{"compound": "I-42d CuBS₂(110) deposited on R-3m Sr₂NBr(10-14)", "method": "r2SCAN+rVV10", "ideal work of separation (W_sep) [J/m^2]": 0.662, "shortest film–substrate distance [Å]": 1.77, "interface dipole barrier [eV]": 1.29}
{"compound": "Pm-3m Ni3Si(111) on Fm-3m Ag(111)", "method": "r2SCAN+rVV10", "ideal work of separation (W_sep) [J/m^2]": 2.72, "shortest film–substrate distance [Å]": 2.47, "contact potential [eV]": 0.557}
{"compound": "P6₃/mmc C(0001) deposited on I4/mmm BaO₂(001), coincidence cell 2", "method": "r2SCAN+rVV10", "remark": "this method failed a lab check: work of separation", "ideal work of separation (W_sep) [J/m^2]": 0.410}
{"compound": "Fm-3m ZrO2(111) on 4H SiC(0001)A", "method": "r2SCAN+rVV10", "ideal work of separation (W_sep) [J/m^2]": 3.39, "shortest film–substrate distance [Å]": 1.69, "interface dipole barrier [eV]": 1.63}
{"compound": "R-3 MgTiO3(01-12) on Fd-3m MgAl2O4(111)", "method": "r2SCAN+rVV10", "ideal work of separation (W_sep) [J/m^2]": 2.55, "shortest film–substrate distance [Å]": 1.89, "interface dipole barrier [eV]": 2.14}
{"compound": "Fd-3m Ca₂Ta₂O₇(100) deposited on I-4 Cu₂ZnSnS₄(001)", "method": "r2SCAN+rVV10", "ideal work of separation (W_sep) [J/m^2]": 1.91, "shortest film–substrate distance [Å]": 1.92, "interface dipole barrier [eV]": 0.0112}
{"compound": "Im-3m Mo(110) deposited on P6₃mc PbI₂(0001), coincidence cell 2", "method": "r2SCAN+rVV10", "remark": "this method failed a lab check: work of separation", "ideal work of separation (W_sep) [J/m^2]": 1.14}
{"compound": "Pm-3m Sr₃BiN(110) deposited on F-43m AgI(110)", "method": "r2SCAN+rVV10", "ideal work of separation (W_sep) [J/m^2]": 1.07, "shortest film–substrate distance [Å]": 2.10, "interface dipole barrier [eV]": -1.93}
{"compound": "R-3m PdCoO₂(01-12) deposited on I4₁/a CaWO₄(112)", "method": "r2SCAN+rVV10", "remark": "this method failed a lab check: work of separation", "ideal work of separation (W_sep) [J/m^2]": 0.856}
{"compound": "Amm2 BaTiO₃(100) deposited on P-3m1 CaZn₂P₂(0001)", "method": "r2SCAN+rVV10", "ideal work of separation (W_sep) [J/m^2]": 0.855, "shortest film–substrate distance [Å]": 2.00, "interface dipole barrier [eV]": -0.445}
{"compound": "I-42d CuBSe2(103) on I-42d CuAlS2(103)", "method": "r2SCAN+rVV10", "ideal work of separation (W_sep) [J/m^2]": 1.80, "shortest film–substrate distance [Å]": 1.94, "interface dipole barrier [eV]": -0.517}
{"compound": "F-43m ErNiSb(110) deposited on P4/nmm BiOF(001)", "method": "r2SCAN+rVV10", "ideal work of separation (W_sep) [J/m^2]": 1.46, "shortest film–substrate distance [Å]": 2.10, "interface dipole barrier [eV]": -0.485}
{"compound": "F-43m CdS(110) deposited on F-43m CdSe(110), coincidence cell 2", "method": "r2SCAN+rVV10", "ideal work of separation (W_sep) [J/m^2]": 0.404, "shortest film–substrate distance [Å]": 2.56, "interface dipole barrier [eV]": -0.0468}
{"compound": "I4/mmm Ba₂SnO₄(001) deposited on Pnma SrZrO₃(010)", "method": "r2SCAN+rVV10", "ideal work of separation (W_sep) [J/m^2]": 2.57, "shortest film–substrate distance [Å]": 2.13, "interface dipole barrier [eV]": -1.87}
{"compound": "Pm-3m TmMg(110) deposited on Cmcm CaTi₂O₄(001)", "method": "r2SCAN+rVV10", "ideal work of separation (W_sep) [J/m^2]": 2.16, "shortest film–substrate distance [Å]": 2.07, "contact potential [eV]": 1.06}
{"compound": "P21/c HfO2(11-1) on F-43m CdTe(100)", "method": "r2SCAN+rVV10", "ideal work of separation (W_sep) [J/m^2]": 0.472, "shortest film–substrate distance [Å]": 2.36, "interface dipole barrier [eV]": -0.499}
{"compound": "F-43m CdS(100) deposited on Pnma Sb₂S₃(100)", "method": "r2SCAN+rVV10", "ideal work of separation (W_sep) [J/m^2]": 0.307, "shortest film–substrate distance [Å]": 2.68, "interface dipole barrier [eV]": 0.424}
{"compound": "R-3m KLuS₂(10-14) deposited on R3m GeTe(11-20)", "method": "r2SCAN+rVV10", "ideal work of separation (W_sep) [J/m^2]": 0.427, "shortest film–substrate distance [Å]": 2.44, "interface dipole barrier [eV]": -0.779}
{"compound": "I4₁/amd Sn(100) deposited on R-3m As(0001)", "method": "r2SCAN+rVV10", "ideal work of separation (W_sep) [J/m^2]": 0.537, "shortest film–substrate distance [Å]": 3.21, "contact potential [eV]": -0.285}
{"compound": "P42/mnm Bi2MgO6(101) on R-3 ZnPtF6(01-12)", "method": "r2SCAN+rVV10", "ideal work of separation (W_sep) [J/m^2]": 0.842, "shortest film–substrate distance [Å]": 1.96, "interface dipole barrier [eV]": -1.89}
{"compound": "P63/mmc Re(10-10) on P-3m1 Er2O2Se(01-11), fit 3", "method": "r2SCAN+rVV10", "remark": "this method failed a lab check: work of separation", "ideal work of separation (W_sep) [J/m^2]": 1.51}
{"compound": "R-3m Sr₂NBr(10-14) deposited on Fm-3m PbS(110)", "method": "r2SCAN+rVV10", "ideal work of separation (W_sep) [J/m^2]": 0.725, "shortest film–substrate distance [Å]": 2.35, "interface dipole barrier [eV]": -1.58}
{"compound": "P6₃/m PrBr₃(10-10) deposited on P4₂/mnm TiO₂(101)", "method": "r2SCAN+rVV10", "ideal work of separation (W_sep) [J/m^2]": 0.704, "shortest film–substrate distance [Å]": 2.44, "interface dipole barrier [eV]": 0.410}
{"compound": "Pbcn CaB₂O₄(001) deposited on P4mm BaTiO₃(210)", "method": "r2SCAN+rVV10", "ideal work of separation (W_sep) [J/m^2]": 0.897, "shortest film–substrate distance [Å]": 1.46, "interface dipole barrier [eV]": -0.201}